Calculated properties

Q: What does SCAN give for face-centered cubic Pd?
A: The DOS within ~0.2 eV of EF is 2.012 states/eV per atom and the average Fermi velocity is 3.014 10⁵ m/s.

Task: estimate the PBE result for TaNbC (P2/m) (+0.5% biaxial strain in the (001) plane).
Answer: DOS within ~0.2 eV of EF 0.309 states/eV per atom

Task: estimate the r²SCAN result for Mo2NbN3 (P-6) (+1.5% uniaxial strain along [0001], other dimensions held).
Answer: DOS within ~0.2 eV of EF 0.771 states/eV per atom, E_strained − E_unstrained 3.954 meV atom⁻¹ and uniaxial stress (tension positive) 7.879 GPa

Task: estimate the rev-vdW-DF2 result for CaYSbS (#123).
Answer: DOS within ~0.2 eV of EF 0.042 states/eV per atom, arithmetic mean of the Voigt and Reuss shear moduli 39.51 GPa, E_Hill 96.80 GPa, stiffness matrix element C11 105.2 GPa, stiffness matrix element C12 54.11 GPa and stiffness matrix element C13 18.37 GPa

Task: estimate the LDA result for Hg2Au2O5 (#164).
Answer: DOS within ~0.2 eV of EF 0.438 states/eV per atom

Q: What does LDA give for HfNbN2 (#141) (using the TiNbN2 cell parameters)?
A: The DOS within ~0.2 eV of EF is 0.385 states/eV per atom.

Q: What does r²SCAN give for HfCoIrSi2 (#67)?
A: The DOS within ~0.2 eV of EF is 0.342 states/eV per atom, the spin polarization ratio near the Fermi energy is 4.67 % and the largest local spin magnetic moment μ_spin is 0.467 μ_B.

Task: estimate the PBE result for Os3Si (Fm-3m) (on the lattice of Mo3Si).
Answer: DOS within ~0.2 eV of EF 1.513 states/eV per atom and average Fermi velocity 2.560 10⁵ m/s

Task: estimate the SCAN result for S (#221).
Answer: DOS within ~0.2 eV of EF 0.442 states/eV per atom and average Fermi velocity 15.30 10⁵ m/s

Q: What does TPSS give for TiTaN (#65)?
A: The DOS within ~0.2 eV of EF is 0.546 states/eV per atom.

Q: What does PBEsol give for a nanosheet of NbS2?
A: The DOS within ~0.2 eV of EF is 0.875 states/eV per atom.

Task: estimate the PBEsol result for Mn4InAlB4 (#65) (sheared by +1.5% between the [001] and [100] axes).
Answer: DOS within ~0.2 eV of EF 0.691 states/eV per atom, spin polarization ratio near the Fermi energy 13.54 %, largest local spin magnetic moment μ_spin 0.275 μ_B, E_strained − E_unstrained 1.103 meV atom⁻¹ and τ 2.466 GPa

Q: What does PBE give for Ge5Si3C2 (R3m) (-1.5% biaxial strain in the (0001) plane)?
A: The DOS within ~0.2 eV of EF is 0.142 states/eV per atom.

Q: What does r²SCAN give for AlW2Mo3 (#6) (+1% biaxial strain parallel to (100))?
A: The DOS within ~0.2 eV of EF is 0.520 states/eV per atom, the E_strained − E_unstrained is 4.332 meV atom⁻¹ and the mean in-plane stress (negative in compression) is 4.504 GPa.

Q: What does PBE give for VRuSi (#216)?
A: The DOS within ~0.2 eV of EF is 1.506 states/eV per atom and the average Fermi velocity is 2.271 10⁵ m/s.

Q: What does vdW-DF2 give for Ag3Sb (P-6m2) (-1% biaxial strain in the (0001) plane) (remark: doubtful)?
A: The DOS within ~0.2 eV of EF is 0.375 states/eV per atom and the average Fermi velocity is 9.234 10⁵ m/s.